TiRh5Ir4 in No. 166 was studied in r²SCAN, where its formation energy per atom equals -0.32 eV/atom. Within r²SCAN with independent particles and HSE06's gap, orthorhombic Ta3N5 is found to have an ion-clamped dielectric constant within the independent-particle approximation (IPA) of 8.53, a polarization anisotropy of the absorption onset of 0.68 eV, a photovoltaic efficiency limit for an absorber thickness of 500 nm of 11.5 % and a linear absorption coefficient at a wavelength of 589 nm of 0.00 per μm.